{"compound": "MgZnSe2", "space_group": "#115", "system": "interstitial Ti atom (Ti_i), alloy with an ordered atomic arrangement", "method": "r2SCAN+rVV10", "remark": "the spin is unsure; a lower state may be missing", "number of unpaired electrons in the +4 charge state": 0.0, "number of unpaired electrons in the +3 charge state": 1, "number of unpaired electrons in the +2 charge state": 2, "number of unpaired electrons in the +1 charge state": 3, "Ti local moment for q = +3 (PAW sphere) [μB]": 0.88, "Ti local moment for q = +2 (PAW sphere) [μB]": 1.57}
{"compound": "Ge4SeS3", "space_group": "#2", "system": "N atom occupying a S lattice site (NS), alloy with ordered site occupancy, 2i crystallographic site with 3 adjacent germanium atoms, 2.44 Å away on average", "method": "r2SCAN+rVV10", "number of unpaired electrons in the 0 charge state": 1, "number of unpaired electrons in the -1 charge state": 0.0}
{"compound": "YAl3N4", "space_group": "#8", "system": "Ce atom occupying an Al lattice site (CeAl), atomically ordered alloy, substitution at the 2a Wyckoff site, 4 neighbouring N atoms, average site–N distance 1.96 Å", "method": "r²SCAN", "remark": "the spin is unsure", "number of unpaired electrons in the +1 charge state": 0.0, "number of unpaired electrons in the 0 charge state": 1, "number of unpaired electrons in the -1 charge state": 2, "Ce local moment for q = 0 (PAW sphere) [μB]": 0.86, "Ce local moment for q = -1 (PAW sphere) [μB]": 1.17}
{"compound": "Mg3CdTe4", "space_group": "P-43m", "system": "Fe on Cd's site, an ordered alloy", "method": "r2SCAN+rVV10", "number of unpaired electrons in the +1 charge state": 5, "number of unpaired electrons in the 0 charge state": 4, "number of unpaired electrons in the -1 charge state": 3, "Fe local moment for q = +1 (PAW sphere) [μB]": 3.65, "Fe local moment for q = 0 (PAW sphere) [μB]": 3.44, "Fe local moment for q = -1 (PAW sphere) [μB]": 2.77}